Q: What does hybrid DFT (HSE06) give for Ba4In2Te2Se5 (P4/mbm)?
A: The calculated electronic band gap is 2.66 eV.

Q: What does DFT-LDA give for W5Si3 (pentatungsten trisilicide) (I4/mcm)?
A: The elastic shear modulus is 134 GPa and the elastic modulus (E) is 350 GPa.

Task: estimate the DFT (r2SCAN) result for MnIr5 (P2/m).
Answer: average volume per atom 14.1 Å³ per atom

Q: What does HSE06+D3 give for AlTe (aluminum monotelluride) (P6_3/mmc)?
A: The calculated smallest direct band-gap energy Eg,dir is 2.60 eV, the calculated band gap including spin-orbit coupling is 1.03 eV, the ρ is 4.35 g/cm³ and the signed distance to the hull of all other phases (positive above) is 16 meV per atom.

Q: What does the study of doping limits (r2SCAN+rVV10, against HSE06's band edges) give for TlGe3SbTe5 (R3m)?
A: The n-type pinning energy below the CBM is 0.59 eV and the p-type dopability limit above the valence band edge is -0.14 eV.

Q: What does DFT (r2SCAN) give for MnPt4Zn3 (P4/mmm)?
A: The maximum local moment m_max is 4.07 μ_B, the saturation magnetic polarisation Js is 0.47 T, the abs((N_↑ − N_↓)/(N_↑ + N_↓)) at EF is 8 % and the energy gain of the FM state over the most stable alternative spin configuration is 28 meV per magnetic atom.

Task: estimate the DFT (r2SCAN) result for CrTi7O8(SO4)8 (P1).
Answer: elastic shear modulus 48 GPa and elastic modulus (E) 112 GPa

Q: What does r2SCAN+rVV10 give for Hg7Cd24NbTe32 (Cm)?
A: The heat of formation is -0.40 eV per atom.

Q: What does DFT (r2SCAN) give for TaP2 (tantalum diphosphide) (C2/m)?
A: The ρ is 8.44 g/cm³, the signed distance to the hull of all other phases (positive above) is -59 meV per atom, the E_coh is 5.65 eV per atom and the total density of states (TDOS) at EF is 0.05 per eV per atom.
When TaP2 (C2/m) is measured, the density is 8.41 g/cm³ (NbAs2 type).

Task: estimate the DFT (r2SCAN) result for Ta2Nb5W5 (C2/m).
Answer: elastic shear modulus 66 GPa and elastic modulus (E) 180 GPa

Task: estimate the NEVPT2 result for CaSc2O4 (calcium scandate) (Pnma).
Answer: energy of the ⁴T2 crystal-field band of trivalent chromium 2.023 eV and energy of the ⁴T1(F) ligand-field band of trivalent chromium 3.03 eV

Q: What does r2SCAN+rVV10 give for CoSi3P3 (P21)?
A: The ρ is 3.67 g/cm³, the signed distance to the hull of all other phases (positive above) is -19 meV per atom and the E_coh is 4.63 eV per atom.

Q: What does DFT (r2SCAN) give for TlAs3O8 (P-3)?
A: The calculated smallest direct band-gap energy Eg,dir is 3.62 eV.

Task: estimate the DFT (r2SCAN) result for HfVW(121) surface (Imma) (remark: on (121), O next to Hf and V, H to Hf, V and W).
Answer: H2O dissociated-state energy with the fragments next to each other (r2SCAN meta-GGA) -3.67 eV

Q: What does r2SCAN+rVV10 give for Na2HgSiTe4(121) surface (C2) (remark: perhaps lowered by a distortion)?
A: The surface formation energy is 0.33 J m⁻².

Task: estimate the DFT (r2SCAN) result for LaTa3O9(10-1) surface (P2_1/m).
Answer: surface formation energy 0.52 J m⁻²

Task: estimate the DFT (r2SCAN) result for ScZrSn (P6_3/mmc).
Answer: heat of formation -0.58 eV per atom

Task: estimate the DFT (PBEsol) result for Ti6Si2B (P-62m).
Answer: heat of formation -0.70 eV per atom

Q: What does HSEsol, of the electrons alone, at long wavelengths give for rock salt barium oxide?
A: The refractive index is 1.932 and the Δn is 0.000.
In the lab, BaO (Fm-3m) shows a refractive index of 1.98 (at 589.3 nm, 293 K).

Q: What does DFT (r2SCAN) give for CaCu4Sn2 (I4/mcm)?
A: The incompressibility is 90 GPa.

Q: What does DFT (r2SCAN) give for ScPtGa (Pnma)?
A: The heat of formation is -1.15 eV per atom.

Q: What does DFT (r2SCAN) give for L21 Ru2VGa(311) surface?
A: The electron work function is 4.23 eV.

Task: estimate the the study of a defect in HSE06 (in r2SCAN's lattice, along one configuration coordinate) result for an O_{i} center in Ca3MoO6 (R-3).
Answer: FWHM of the defect emission band at room temperature (HSE06) 0.87 eV and electron–phonon coupling strength SHR of the defect from HSE06 18.4

Q: What does r2SCAN+U give for Gd2W2O9 (P21/c) (remark: the magnetic order is undecided)?
A: The maximum local moment m_max is 6.87 μ_B, the saturation magnetic polarisation Js is 0.00 T and the energy gain of the FM state over the most stable alternative spin configuration is -1 meV per magnetic atom.

Task: estimate the DFT (r2SCAN) result for the (20-3) surface of Dy3U2Ru4 (C2/m).
Answer: electron work function 3.30 eV

Q: What does hybrid DFT (HSE06) give for AuSCN (R3m)?
A: The calculated electronic band gap is 2.19 eV.

Q: What does r2SCAN+D4 give for Ge5As2Te8(0001) surface (P-3m1)?
A: The surface formation energy is 0.13 J m⁻².

Q: What does DFT (r2SCAN) give for ZrTi5N6 (C2/m)?
A: The average volume per atom is 9.9 Å³ per atom.

Q: What does rev-vdW-DF2 give for As2Te2Se (R-3m)?
A: The heat of formation is -0.06 eV per atom.

Q: What does r2SCAN, without spin-orbit coupling, over all directions give for Sc2In4O9 (P-3c1)?
A: The electron band mass is 0.33 m₀.

Task: estimate the DFT (r2SCAN) result for Hf6PtBi2(10-10) surface (P-62m).
Answer: surface formation energy 1.45 J m⁻²

Q: What does PBE0 give for NiSi16N31 (R3)?
A: The calculated electronic band gap is 3.13 eV.